Simulation summary

formula; symmetry; system; functional; theoretical E_gap [eV]
MoPt; Pmma; (001) surface, 4.9 Å film; r2SCAN+rVV10; 0.0